Calculated properties

PET-OMat-S (machine-learned potential) gives TiWCo6Al4 in Pmmm a modulus of rigidity (Hill average) of 76.28 GPa, a Hill Young's modulus E<sub>H</sub> of 199.9 GPa, a frequency of the highest optical mode at Γ in the computed cell of 348.8 1/cm, a Poisson's ratio (Voigt–Reuss–Hill average) of 0.310, an aggregate compressional wave velocity V<sub>P</sub> of 5.969 km/s and a S-wave velocity of the polycrystalline material of 3.130 km/s.

PET-OMat-S (machine-learned potential) gives WPd12Sn3 in P4/mmm a modulus of rigidity (Hill average) of 61.13 GPa, a Hill Young's modulus E<sub>H</sub> of 162.2 GPa, an elastic stiffness c11 of 224.2 GPa, an elastic stiffness c12 of 123.4 GPa, an elastic stiffness c13 of 123.0 GPa and an elastic stiffness c33 of 212.8 GPa.

MACE-MPA-0 (machine-learned potential) predicts that RhSn2 in Fm-3m has a modulus of rigidity (Hill average) of 25.74 GPa, a Hill Young's modulus E<sub>H</sub> of 70.20 GPa, an elastic stiffness c11 of 121.1 GPa, an elastic stiffness c12 of 68.19 GPa, an elastic stiffness c44 of 25.29 GPa and a Poisson's ratio (Voigt–Reuss–Hill average) of 0.364.

PET-OMat-S+D3(BJ) (machine-learned potential) gives Al4 Ga4 S4 Se3 Te1 in P3m1 a modulus of rigidity (Hill average) of 18.19 GPa, a Hill Young's modulus E<sub>H</sub> of 45.37 GPa, an elastic stiffness c11 of 98.91 GPa, an elastic stiffness c12 of 26.24 GPa, an elastic stiffness c13 of 9.39 GPa and an elastic stiffness c33 of 30.51 GPa.

MACE-MPA-0 (machine-learned potential) predicts that Y2TeS in R3m has a modulus of rigidity (Hill average) of 47.32 GPa, a Hill Young's modulus E<sub>H</sub> of 117.6 GPa, an elastic stiffness c11 of 129.6 GPa, an elastic stiffness c12 of 41.49 GPa, an elastic stiffness c13 of 52.14 GPa and an elastic stiffness c33 of 134.5 GPa.

EAM (force field) predicts that the Ti-Ta-Al compound TiTaAl in P6<sub>3</sub>/mmc has a modulus of rigidity (Hill average) of 26.53 GPa, a Hill Young's modulus E<sub>H</sub> of 73.82 GPa, an elastic stiffness c11 of 157.9 GPa, an elastic stiffness c12 of 94.28 GPa, an elastic stiffness c13 of 70.59 GPa and an elastic stiffness c33 of 236.8 GPa.

MACE-MPA-0 (machine-learned potential) gives the Y-Ru-Ir compound Y<sub>5</sub>RuIr<sub>4</sub> in P4/mmm a modulus of rigidity (Hill average) of 44.67 GPa, a Hill Young's modulus E<sub>H</sub> of 120.0 GPa, an elastic stiffness c11 of 173.6 GPa, an elastic stiffness c12 of 104.0 GPa, an elastic stiffness c13 of 103.5 GPa and an elastic stiffness c33 of 179.2 GPa.

r2SCAN predicts that Ca1 Cl2 Cs1 H1 in P4/mmm has a modulus of rigidity (Hill average) of 17.03 GPa, a Hill Young's modulus E<sub>H</sub> of 42.30 GPa, an elastic stiffness c11 of 63.04 GPa, an elastic stiffness c12 of 10.17 GPa, an elastic stiffness c13 of 14.23 GPa and an elastic stiffness c33 of 44.69 GPa.

MACE-MPA-0 (machine-learned potential) predicts that As1 Cu4 La2 P3 in Amm2 has a modulus of rigidity (Hill average) of 36.71 GPa, a Hill Young's modulus E<sub>H</sub> of 96.90 GPa, a frequency of the highest optical mode at Γ in the computed cell of 270.0 1/cm, a LaCu<sub>2</sub>P<sub>2</sub>–LaCu<sub>2</sub>As<sub>2</sub> mixing energy (I4/mmm endmembers as reference) of -2.395 meV/atom, a Poisson's ratio (Voigt–Reuss–Hill average) of 0.320 and an aggregate compressional wave velocity V<sub>P</sub> of 4.563 km/s.

PET-OMat-S (machine-learned potential) predicts that the Mg-Sc-Ir-Ga compound MgScIr<sub>2</sub>Ga<sub>2</sub> in P-3m1 has a modulus of rigidity (Hill average) of 52.53 GPa, a Hill Young's modulus E<sub>H</sub> of 137.4 GPa, an elastic stiffness c11 of 255.2 GPa, an elastic stiffness c12 of 119.3 GPa, an elastic stiffness c13 of 76.88 GPa and an elastic stiffness c33 of 119.7 GPa.

PET-OMat-S (machine-learned potential) predicts that TiCoPtGa in I-4m2 has a modulus of rigidity (Hill average) of 63.06 GPa, a Hill Young's modulus E<sub>H</sub> of 169.5 GPa, an elastic stiffness c11 of 217.7 GPa, an elastic stiffness c12 of 175.1 GPa, an elastic stiffness c13 of 139.8 GPa and an elastic stiffness c33 of 285.9 GPa.

PET-OMat-S (machine-learned potential) gives the Ir-Co-Ni compound IrCo<sub>5</sub>Ni<sub>4</sub> in P3m1 a modulus of rigidity (Hill average) of 93.99 GPa, a Hill Young's modulus E<sub>H</sub> of 242.7 GPa, an elastic stiffness c11 of 345.3 GPa, an elastic stiffness c12 of 141.0 GPa, an elastic stiffness c13 of 106.2 GPa and an elastic stiffness c33 of 348.1 GPa.

SevenNet-0+D3(BJ) (machine-learned potential) predicts that Na3LaCl6 in R-3 has a modulus of rigidity (Hill average) of 8.72 GPa, a Hill Young's modulus E<sub>H</sub> of 22.95 GPa, an elastic stiffness c11 of 28.24 GPa, an elastic stiffness c12 of 13.52 GPa, an elastic stiffness c13 of 17.04 GPa and an elastic stiffness c33 of 38.12 GPa.

PET-OMat-S (machine-learned potential) predicts that titanium tantalum selenide (TiTa<sub>2</sub>Se<sub>4</sub>) in C2/m has a modulus of rigidity (Hill average) of 54.49 GPa, a Hill Young's modulus E<sub>H</sub> of 135.9 GPa, a Poisson's ratio (Voigt–Reuss–Hill average) of 0.247, an aggregate compressional wave velocity V<sub>P</sub> of 4.317 km/s, a S-wave velocity of the polycrystalline material of 2.502 km/s and an elastic Debye temperature θ<sub>D</sub> of 305.7 K.

SevenNet-0 (machine-learned potential) gives Cd3 Mg1 Se1 Te3 in P3m1 a modulus of rigidity (Hill average) of 10.21 GPa, a Hill Young's modulus E<sub>H</sub> of 28.01 GPa, an elastic stiffness c11 of 49.82 GPa, an elastic stiffness c12 of 30.84 GPa, an elastic stiffness c13 of 27.91 GPa and an elastic stiffness c33 of 56.05 GPa.

PET-MAD-S 1.6 (machine-learned potential) gives Cu21 Ge1 Si2 in Immm a modulus of rigidity (Hill average) of 54.24 GPa, a Hill Young's modulus E<sub>H</sub> of 143.7 GPa, a frequency of the highest optical mode at Γ in the computed cell of 274.6 1/cm, a Cu<sub>7</sub>Si–Cu<sub>7</sub>Ge mixing energy (Fm-3m endmembers as reference) of -0.489 meV/atom, a Poisson's ratio (Voigt–Reuss–Hill average) of 0.325 and an aggregate compressional wave velocity V<sub>P</sub> of 4.907 km/s.

PET-OMat-S (machine-learned potential) gives Cu1 S1 Sc1 Se1 in C2/m a modulus of rigidity (Hill average) of 33.16 GPa, a Hill Young's modulus E<sub>H</sub> of 84.89 GPa, a Poisson's ratio (Voigt–Reuss–Hill average) of 0.280, an aggregate compressional wave velocity V<sub>P</sub> of 4.852 km/s, a S-wave velocity of the polycrystalline material of 2.682 km/s and an elastic Debye temperature θ<sub>D</sub> of 329.0 K.

MACE-MPA-0 (machine-learned potential) predicts that Ba1 Ca2 O1 Sb2 Sr1 in I4mm has a modulus of rigidity (Hill average) of 27.60 GPa, a Hill Young's modulus E<sub>H</sub> of 68.17 GPa, an elastic stiffness c11 of 78.08 GPa, an elastic stiffness c12 of 31.43 GPa, an elastic stiffness c13 of 22.44 GPa and an elastic stiffness c33 of 77.82 GPa.

PBEsol gives Br1 O4 Rb1 in Pnma a modulus of rigidity (Hill average) of 6.22 GPa, a Hill Young's modulus E<sub>H</sub> of 16.31 GPa, a Poisson's ratio (Voigt–Reuss–Hill average) of 0.311, an aggregate compressional wave velocity V<sub>P</sub> of 2.556 km/s and a S-wave velocity of the polycrystalline material of 1.340 km/s.

MACE-MPA-0 (machine-learned potential) gives titanium gallium oxide (Ti<sub>3</sub>GaO) in Cmcm a modulus of rigidity (Hill average) of 73.40 GPa, a Hill Young's modulus E<sub>H</sub> of 191.7 GPa, a Poisson's ratio (Voigt–Reuss–Hill average) of 0.306, an aggregate compressional wave velocity V<sub>P</sub> of 6.837 km/s, a S-wave velocity of the polycrystalline material of 3.617 km/s and an elastic Debye temperature θ<sub>D</sub> of 504.6 K.

PET-OMat-S (machine-learned potential) predicts that the Ag-Ni compound Ag<sub>4</sub>Ni<sub>5</sub> in C2/m has a modulus of rigidity (Hill average) of 35.05 GPa, a Hill Young's modulus E<sub>H</sub> of 96.28 GPa, a frequency of the highest optical mode at Γ in the computed cell of 266.9 1/cm, a Poisson's ratio (Voigt–Reuss–Hill average) of 0.373, an aggregate compressional wave velocity V<sub>P</sub> of 4.238 km/s and a S-wave velocity of the polycrystalline material of 1.905 km/s.

r2SCAN gives In3 Li2 Na1 Nb3 Rh3 in Imm2 a modulus of rigidity (Hill average) of 64.84 GPa, a Hill Young's modulus E<sub>H</sub> of 168.9 GPa, a LiNbRhIn–NaNbRhIn mixing energy (F-43m endmembers as reference) of 5.692 meV/atom, a Poisson's ratio (Voigt–Reuss–Hill average) of 0.302, an aggregate compressional wave velocity V<sub>P</sub> of 5.252 km/s and a S-wave velocity of the polycrystalline material of 2.796 km/s.

PBEsol predicts that TiIrCoGe in I-4m2 has a modulus of rigidity (Hill average) of 72.95 GPa, a Hill Young's modulus E<sub>H</sub> of 198.3 GPa, an elastic stiffness c11 of 286.4 GPa, an elastic stiffness c12 of 234.7 GPa, an elastic stiffness c13 of 178.1 GPa and an elastic stiffness c33 of 362.1 GPa.

PET-OMAD-S (machine-learned potential) predicts that Ge3 Se1 Sn2 Te4 in R3m has a modulus of rigidity (Hill average) of 22.93 GPa, a Hill Young's modulus E<sub>H</sub> of 57.31 GPa, an elastic stiffness c11 of 79.52 GPa, an elastic stiffness c12 of 18.33 GPa, an elastic stiffness c13 of 28.24 GPa and an elastic stiffness c33 of 43.94 GPa.